DFT results

[DFT (PBE)] Fe2PtPd (Cmcm): net spin moment = 1.66 μ_B/atom
[RPBE] Ta2Co (Fm-3m), in the CoCu2 lattice: net spin moment = 0.04 μ_B/atom
[PBE+U] CrLi8O6 (R-3): net spin moment = 0.13 μ_B/atom
[DFT (PBE)] MoNiBa2Se6 (Fm-3m), at a pressure of 3 GPa (remark: doubtful): net spin moment = 0.14 μ_B/atom
[DFT (PBE)] Co7Fe (P4/mmm): net spin moment = 1.75 μ_B/atom
[DFT (PBEsol)] SiMoTa2O8 (P-4m2): net spin moment = 0.19 μ_B/atom
[DFT (PBE)] TaV2MoS6 (R3) (remark: doubtful): net spin moment = 0.28 μ_B/atom
[DFT (PBEsol)] TiS (F-43m): net spin moment = 0.32 μ_B/atom
[DFT (PBEsol)] VPtSe4, sheet, on the lattice of ZrPtSe4: net spin moment = 0.18 μ_B/atom
[DFT (PBEsol)] ZrTi2VS8 (P2/m): net spin moment = 0.07 μ_B/atom
[revPBE] NiTaSi (F-43m), in the VNiSi lattice: net spin moment = 0.00 μ_B/atom
[DFT (PBEsol)] Ir4FeCrGe2 (R-3m): net spin moment = 0.86 μ_B/atom
[rSCAN] D022 Mn3Ga (I4/mmm): net spin moment = 0.47 μ_B/atom; vs expt.: saturation moment per atom = 0.1 μB (D0_22)
[PW91] Ag4PdCoSn2 (Pm): net spin moment = 0.14 μ_B/atom
[DFT (r2SCAN)] Cu3PdMn2O6 (C2): net spin moment = 0.62 μ_B/atom
[DFT (r2SCAN)] La4CuFeO8 (Cmmm): net spin moment = 0.25 μ_B/atom
[DFT (PBEsol)] Co3Nb3Ge2Si (P-62m), (10-10) biaxial strain, ε∥ = -3%, ε⊥ = 0: net spin moment = 0.10 μ_B/atom
[DFT (PBEsol)] Fe4HfSc (F-43m), +1.5% (110) biaxial strain: net spin moment = 0.97 μ_B/atom
[DFT-LDA] AlInCu2Co2 (P-6m2): net spin moment = 0.28 μ_B/atom
[DFT (PBEsol)] CoIrMn2Ge2 (P-6m2): net spin moment = 0.98 μ_B/atom
[LAK] VTiNb2O8 (Pmmm): net spin moment = 0.22 μ_B/atom
[DFT (PBEsol)] MnNi2P (Fm-3m): net spin moment = 0.95 μ_B/atom
[rev-vdW-DF2] VCrTe4 (P-6m2): net spin moment = 0.14 μ_B/atom
[hybrid DFT (HSE06)] TaNb2VO8 (Cmm2): net spin moment = 0.33 μ_B/atom